When Pb4S2SeTe [#25] is calculated with rev-vdW-DF2, the formation energy is -0.49 eV per atom.
When ordered W0.75Mo0.25S2 [#25] ((010)-plane biaxial strain: -1.2%) is calculated with DFT-LDA, the volume is 16.6 Å³ per atom.
We ran bond-order (force field) on GaAs (+2% strain along the [111] axis, no transverse cell relaxation) and found that its energy relative to the unstrained cell is 3.863 meV/atom and its uniaxial stress, positive in tension is 2.694 GPa.
We ran DFT (PBEsol) on NbN [Fm-3m] (remark: without LO-TO splitting) and found that its highest zone-center phonon frequency is 407 cm⁻¹.